First-principles data

At the GGA-PBEsol level, Cu4As6N12O (I-43m) (at 3 GPa) shows a density of states within about 0.4 eV of the Fermi level of 0.566 states/eV per atom, a spin polarisation near the Fermi level of -16.19 % and a largest spin moment on one atom of 0.281 μB. According to HSE06 hybrid DFT, Co6Mg3Al2Si (Immm) has a density of states within about 0.4 eV of the Fermi level of 0.206 states/eV per atom. At the GAM level, MgPdGa (P21/c) shows a density of states within about 0.4 eV of the Fermi level of 0.293 states/eV per atom. At the GGA-PBEsol level, Pb4Fe3O8F (P4/mmm) (at 3 GPa) shows a density of states within about 0.4 eV of the Fermi level of 0.422 states/eV per atom, a spin polarisation near the Fermi level of -66.79 % and a largest spin moment on one atom of 3.305 μB. According to HSEsol, Al3VC2P2 (P-3m1) has a density of states within about 0.4 eV of the Fermi level of 0.264 states/eV per atom. According to r²SCAN-L, Ni6PtGe4 (P3m1) has a density of states within about 0.4 eV of the Fermi level of 0.578 states/eV per atom. According to DFT-LDA, Ta4CoNi3Si4 (Pmm2) has a density of states within about 0.4 eV of the Fermi level of 0.444 states/eV per atom. According to GGA-PBEsol, Ti3ZrBi2P2 (P-3m1) (P3m1 chemical order, 4% hetero-pairs) (remark: doubtful: a label or description may not fit the structure that was computed) has a density of states within about 0.4 eV of the Fermi level of 0.514 states/eV per atom and an energy relative to the P3m1 order with 27% unlike pairs of 2.873 meV/atom. At the HSE06 hybrid DFT level, PtMn (P4/mmm) (ε_biax = +2% in the (100) plane) (remark: doubtful: the run may have ended in a false, metastable or unconverged electronic or spin state) shows a density of states within about 0.4 eV of the Fermi level of 0.277 states/eV per atom. At the GGA-PBEsol level, Mn2CoSi3 (Cmmm) (+4.5% axial strain along [100] at fixed cross-section) shows a density of states within about 0.4 eV of the Fermi level of 0.657 states/eV per atom, a largest spin moment on one atom of 1.668 μB and a uniaxial stress, positive in tension of 12.78 GPa. According to LAK, Ta2TiWCo8 (P-4m2) (at 8 GPa) (remark: doubtful) has a density of states within about 0.4 eV of the Fermi level of 0.877 states/eV per atom, a spin polarisation near the Fermi level of -3.26 % and a largest spin moment on one atom of 1.661 μB. According to BEEF-vdW, Hf2Zr5C3N4 (R3m) (at 8 GPa) has a density of states within about 0.4 eV of the Fermi level of 0.242 states/eV per atom.